Calculated properties

formula, case, functional, remark, log10 of the uptake rate on Cu(111) over that on SiO2 (150 °C), log10 of the uptake rate on Cu(111) over that on SiO2 (250 °C)
bare Cu(111) versus amorphous SiO2 with 4.1 OH per nm², "initial uptake of Hf(NO3)4 after the inhibitor bis(dimethylamino)dimethylsilane (100 Pa; a layer with a one-molecule gap in each cell wherever it stays), precursor at 10 Pa", transition-state theory on rev-vdW-DF2//r2SCAN+rVV10 (no better than guessing on published processes), "this method missed its lab check on sticking probabilities; first steps on ideal surfaces, not a film's selectivity; one patch of a glass that a learned potential made; the slab has a lower form; this approach missed its lab check on selectivity; uptake on Cu(111) may be too high; uptake on SiO2 may be too high", 3.5, 3.9